RPBE on rescaled rev-vdW-DF2 geometries predicts that one C atom filling a single Ti vacancy 5.1 Å beneath the Si/Ti-terminated (0001) facet of Ti5Si3 (structural relaxation displaces carbon from the site) (remark: the same calculation in rev-vdW-DF2 missed its lab check on pure metals) has an E_sub (C from CH4(g) − 2 H2(g), Ti to Ti(s)) of 3.68 eV.
BEEF-vdW on rescaled rev-vdW-DF2 geometries predicts that Zr substituting for one Ni atom at a depth of 1.7 Å in Ni/Si-terminated NiSi(111) (unit cell with b < a < c, Zr leaves the site during geometry optimization) (remark: the same calculation in rev-vdW-DF2 missed its lab check on pure metals; a whole plane shifted sideways, so it may depend on the slab's size; metastable, as a structure with a displaced host atom lies lower) has a Zr_Ni defect formation energy (μ_Zr from solid Zr, μ_Ni from ferromagnetic bulk Ni) of 0.53 eV.
rev-vdW-DF2 predicts that Ga substituting for one Si atom at a depth of 0.4 Å in Si-terminated NbSi2(10-12) (remark: this method missed its lab check on pure metals) has a substitution energy of Ga for Si (Ga referenced to gas-phase GaH3 minus 3/2 H2, Si to solid Si) of -1.37 eV and an energy change on moving the impurity to this site from an equivalent site 4.1 Å below the surface of -0.42 eV.
RPBE on rescaled rev-vdW-DF2 geometries predicts that substitutional P at a site 3.0 Å below the Mo(100) surface (remark: the same calculation in rev-vdW-DF2 missed its lab check on pure metals) has a substitution energy of P for Mo (P referenced to gas-phase PH3 minus 3/2 H2, Mo to solid Mo) of 0.14 eV and an energy change on moving the impurity to this site from an equivalent site 4.6 Å below the surface of -0.52 eV.
rev-vdW-DF2 predicts that substitutional In at a lattice site 2.3 Å below the stepped Ru(10-15) surface (remark: this method missed its lab check on pure metals) has a substitution energy of In for Ru (In referenced to gas-phase InH3 minus 3/2 H2, Ru to solid Ru) of -1.14 eV and an energy change on moving the impurity to this site from an equivalent site 3.9 Å below the surface of 0.00 eV.
RPBE on rescaled rev-vdW-DF2 geometries predicts that S in place of one Ni atom 4.4 Å below the Ni-terminated δ-Ni2Si(100) surface (axes b < a < c) (remark: the same calculation in rev-vdW-DF2 missed its lab check on pure metals; the clean slab may be magnetic) has a substitution energy E_sub with μ_S = E(H2S) − E(H2) in the gas phase and μ_Ni from FM bulk Ni of 3.30 eV.
rev-vdW-DF2 gives Mo substituting for one Pd atom in the first layer of the Pd(100) surface (remark: this method missed its lab check on pure metals) a substitutional formation energy E_form (Mo supplied by solid molybdenum, Pd removed to solid palladium) of -0.29 eV and an energy change on moving the impurity to this site from an equivalent site 3.9 Å below the surface of 1.02 eV.
BEEF-vdW on rescaled rev-vdW-DF2 geometries gives substitutional Sb at a site 4.4 Å below the W(110) surface (remark: the same calculation in rev-vdW-DF2 missed its lab check on pure metals) a substitution energy of Sb for W (Sb referenced to gas-phase SbH3 minus 3/2 H2, W to solid W) of 0.84 eV.